Simulation summary

At the DFT-HSE06 level, a vacancy–vacancy defect pair (Vac_O–Vac_Zn) in monoclinic InGaZnO₄ (IGZO) (P2/m) (Ga and Zn ordered in rows, charge +1, spin 1/2, on the O site with 2 Ga and 2 Zn at a mean 1.99 Å, about C1 symmetry, nucleus: Zn with 4 O at 1.96 to 2.03 Å, 4.41 Å from the atom with the most spin) shows a quadrupole coupling constant of ⁶⁷Zn of 8.41 MHz, an electric field gradient asymmetry parameter of 0.15, a net spin within the atom's Voronoi cell of 0.002 electrons, a N_s↑ − N_s↓ in the atom's PAW sphere of -0.001 electrons and a d-orbital spin population in the atom's PAW sphere of 0.003 electrons.
At the DFT-HSE06 level, a F–vacancy defect pair (F_O–Vac_Zn) in ZnO (zinc oxide) (charge +1, spin 1, about Cs symmetry, nucleus: Zn with 4 O at 1.94 to 2.01 Å, 2.01 Å from the atom with the most spin, mean of 2 alike, the higher in isotropic coupling's size of 2 such) shows a quadrupole coupling constant of ⁶⁷Zn of 17.2 MHz, an electric field gradient asymmetry parameter of 0.31, a net spin within the atom's Voronoi cell of 0.005 electrons, a N_s↑ − N_s↓ in the atom's PAW sphere of -0.005 electrons, a p-orbital spin population in the atom's PAW sphere of -0.006 electrons and a d-orbital spin population in the atom's PAW sphere of 0.017 electrons.